{"compound": "trigonal Ca6Cl6O2S", "space_group": "P-31m, #162", "method": "LDA", "remark": "doubtful: it includes the strain energy of another functional's geometry", "E_f [eV per atom]": -2.6}